First-principles data

When the reaction Zn-O + H2 → Zn-H + H-O of one molecule with one Zn-O bond in non-crystalline ZnSnO$_{3}$ (at one 2 Å bond picked for a low transition state, with the attacked Zn bonded to 4 O, and the leaving O to 1 Zn and 2 Sn at angles of 102° and 117° to the bond, before the molecule comes) is calculated with r²SCAN+rVV10 (remark: a learned potential made the glass), the net Bader charge of the zinc atom under attack is 1.34 e and the Bader charge on the leaving O atom is -1.28 e.